Simulation summary

crystal; symmetry; system; theory; near-Fermi-level density of states (DOS, window half-width ≈ 0.4 eV) [states/eV per atom]
tetragonal Sr₂Ag₃AlSn₄; P-4m2; neutral Sn-site vacancy (site 3 of 3), 30-atom cell; HSE; 0.224